DFT results

Within r²SCAN, BePt8Ir8Si7 [F-43m] is found to have an increase in Raman shift of the highest-energy Raman-allowed mode under a linear compression of 1% of 29.2 cm^-1.
Ta2Ti3Ge3 [P6_3/mcm] was studied in r²SCAN, where its increase in Raman shift of the highest-energy Raman-allowed mode under a linear compression of 1% equals 15.9 cm^-1.
Within r²SCAN, VGe [Pnma] is found to have an increase in Raman shift of the highest-energy Raman-allowed mode under a linear compression of 1% of 16.3 cm^-1.
CrHf2Ge2TaN8 [P222_1] was studied in r²SCAN, where its increase in Raman shift of the highest-energy Raman-allowed mode under a linear compression of 1% equals 37.5 cm^-1.
Within r²SCAN, Ni5Si2B [I4/mcm] is found to have an increase in Raman shift of the highest-energy Raman-allowed mode under a linear compression of 1% of 29.6 cm^-1.
Mo2V4Si5 [Ibam] was studied in r²SCAN, where its increase in Raman shift of the highest-energy Raman-allowed mode under a linear compression of 1% equals 23.0 cm^-1.
Ni5Ge3 [C2/c] was studied in r²SCAN, where its increase in Raman shift of the highest-energy Raman-allowed mode under a linear compression of 1% equals 17.4 cm^-1.
Within r²SCAN, BeBaSi [P6_3/mmc] is found to have an increase in Raman shift of the highest-energy Raman-allowed mode under a linear compression of 1% of 22.7 cm^-1.
Within r²SCAN, BeCaSi [P6_3/mmc] is found to have an increase in Raman shift of the highest-energy Raman-allowed mode under a linear compression of 1% of 19.6 cm^-1.
Ti5Ge3 [P6_3/mcm] was studied in r²SCAN, where its increase in Raman shift of the highest-energy Raman-allowed mode under a linear compression of 1% equals 14.6 cm^-1.
Within r²SCAN, Ni2CaSi2 [I4/mmm] is found to have an increase in Raman shift of the highest-energy Raman-allowed mode under a linear compression of 1% of 13.3 cm^-1.
Within r²SCAN, Al2Co3Ge2 [R-3m] is found to have an increase in Raman shift of the highest-energy Raman-allowed mode under a linear compression of 1% of 19.2 cm^-1.
Within r²SCAN, FeB-type TiSi is found to have an increase in Raman shift of the highest-energy Raman-allowed mode under a linear compression of 1% of 22.7 cm^-1.
Within r²SCAN, Co5Si2B [I4/mcm] is found to have an increase in Raman shift of the highest-energy Raman-allowed mode under a linear compression of 1% of 21.6 cm^-1.
BeBaGe [P6_3/mmc] was studied in GGA-PBEsol, where its increase in Raman shift of the highest-energy Raman-allowed mode under a linear compression of 1% equals 21.2 cm^-1.
Within r2SCAN+rVV10, SnGa2Tc [P4_2/mnm] is found to have an increase in Raman shift of the highest-energy Raman-allowed mode under a linear compression of 1% of 18.5 cm^-1.
Within r²SCAN, Co3Ge2 [Pnma] is found to have an increase in Raman shift of the highest-energy Raman-allowed mode under a linear compression of 1% of 18.9 cm^-1.
WTa4Si3 [I4/mcm] was studied in r²SCAN, where its increase in Raman shift of the highest-energy Raman-allowed mode under a linear compression of 1% equals 22.5 cm^-1.
Within r²SCAN, Ir4TiLa2Si3 [P-4m2] is found to have an increase in Raman shift of the highest-energy Raman-allowed mode under a linear compression of 1% of 22.8 cm^-1.